Computed values

r2SCAN ΔSCF on r2SCAN+rVV10 geometries predicts that an N atom (bonded to 2 C and Hf; one of 2 alike) of intact adsorbed Hf(NMe2)4 on clean Pt(111) surface (at a coverage of 0.94/nm²) (remark: its lab check passed, but had no case like this) has an EB(N 1s) (EF = 0, calibrated to one experimental line) of 397.36 eV.
r2SCAN ΔSCF on r2SCAN+rVV10 geometries gives an N atom (bonded to N and O, and to Co of the surface) of intact adsorbed N2O on clean Co(0001) surface (at a coverage of 1.19/nm²) (remark: at best metastable, as a reacted form is lower) an EB(N 1s) (EF = 0, calibrated to one experimental line) of 399.18 eV.
HSE06 ΔSCF on r2SCAN+rVV10 geometries gives an N atom (in a molecule with no bond to the surface; bonded to 2 C and Si; one of 2 alike) of intact adsorbed SiH2(NEt2)2 on hydroxylated (0001) surface of α-Al2O3 with a bridging OH density of 15.3 nm⁻² (at a coverage of 0.73/nm²) (remark: its lab check passed, but had no case like this) a N 1s core-level binding energy (CLBE, from the surface's pre-adsorption vacuum level, aligned to one measured peak) of 402.71 eV.
HSE06 ΔSCF on r2SCAN+rVV10 geometries gives an N atom (bonded to 2 C and Hf) of intact adsorbed HfCp(NMe2)3 on fluorinated m-HfO2(001) with 7.6 bridging F/nm² (at a coverage of 0.95/nm²) (remark: its lab check passed, but had no case like this; one of several forms of this termination; the surface is metastable, as it has a lower form) a N 1s core-level binding energy (CLBE, from the surface's pre-adsorption vacuum level, aligned to one measured peak) of 403.45 eV.